Computed values

formula, symmetry, theory, result
YPdCu4, P-6m2, r2SCAN, field gradient Vzz (Y) 9.61 ×10²¹ V/m²; field gradient's asymmetry (Y) 0.00; field gradient Vzz (Pd) -5.11 ×10²¹ V/m²; field gradient's asymmetry (Pd) 0.00; quadrupole coupling size (Pd) 81.6 MHz; highest NQR line (Pd) 24.5 MHz
Rb2Au2Pb, C2/c, r2SCAN, field gradient Vzz (Rb) 5.71 ×10²¹ V/m²; field gradient's asymmetry (Rb) 0.93; quadrupole coupling size (Rb) 18.4 MHz; highest NQR line (Rb) 10.5 MHz; field gradient Vzz (Pb) 34.3 ×10²¹ V/m²; field gradient's asymmetry (Pb) 0.33